## Ti(CH2) on the γ-TiAl(110) surface terminated by Al
rev-vdW-DF2 results
shortest bond between an Ti atom of the adsorbate and an Ti atom of the surface: 2.42 angstrom
minimum adsorbate–surface Ti–Al distance: 2.68 angstrom
minimum adsorbate–surface C–Al distance: 2.14 angstrom
intra-adsorbate Ti–C bond length: 2.04 angstrom
intra-adsorbate Ti–H bond length: 2.04 angstrom
d_max(C-H) within the adsorbate: 1.14 angstrom

## Ti(C2H5)CpCl2 adsorbed on Al-terminated Al3Ti(110)
rev-vdW-DF2 results
remark: a bond is so stretched that an adsorbate may be little more than its pieces
shortest bond between an Ti atom of the adsorbate and an Ti atom of the surface: 2.66 angstrom
minimum adsorbate–surface Ti–Al distance: 2.78 angstrom
minimum adsorbate–surface C–Al distance: 2.16 angstrom
minimum adsorbate–surface Cl–Al distance: 2.41 angstrom
intra-adsorbate Ti–C bond length: 2.42 angstrom
intra-adsorbate Ti–H bond length: 2.08 angstrom